Computed values

vdW-DF-cx run on intermetallic TaNb2W3 in P4/mmm, tetragonal finished: DOS within ~0.2 eV of EF = 0.688 states/eV per atom
DFT (PBEsol) run on intermetallic La5Cu4Zn in P4/mmm, tetragonal, (101) surface plane, thickness t = 3.5 Å finished: E_vac − EF = 2.82 eV
rev-vdW-DF2 run on Hf2Ti2Te3S3Se2 in P1, triclinic finished: calculated electronic band gap = 0.00 eV
HISS run on ScCoC2 in P4/nmm, (100) surface, 15.0 Å film finished: calculated electronic band gap = 0.00 eV
DFT (PBEsol) run on intermetallic RhAuGa3 in C2/m, monoclinic finished: Debye temperature from elastic constants = 233.1 K
DFT (r2SCAN) run on Cd3SnTe4 (cadmium tin telluride) in I-42m, tetragonal, neutral missing Sn atom, 32-atom simulation cell finished: average nearest-neighbor outward relaxation at the defect site = -0.354 angstrom, largest displacement magnitude among host-lattice atoms = 0.354 angstrom
SG4 run on Ga3AlAs2Sb2 in C2, monoclinic, neutral antisite Al on the Sb sublattice, 48-atom host supercell, chemical potentials taken from the elemental phases (remark: doubtful) finished: formation energy E_f = 1.79 eV
DFT (PBEsol) run on intermetallic Mg5RhHg in C2/m, monoclinic finished: lattice parameter a = 6.394 angstrom, unit cell dimension b = 6.379 angstrom, length of lattice vector c = 6.850 angstrom, ρ = 5.052 g/cm3, mean distance to the closest neighbouring atom = 2.766 angstrom, mean bond length at the Hg site for 12-fold coordination = 3.079 angstrom